First-principles data

Crystal  Space group  System  Method  Zero-phonon transition energy for hole capture by the q = 0 defect [eV]  Reorganization energy for hole capture by the q = 0 defect [eV]  Luminescence peak if a centre of charge 0 captures a hole radiatively [eV]  FWHM at 300 K of the luminescence from hole capture by a centre of charge 0 [eV]
TlAgTe  Pnma, no. 62  F_{Te}  r²SCAN+rVV10 with HSE06 band edges  0.86  0.16  0.70  0.22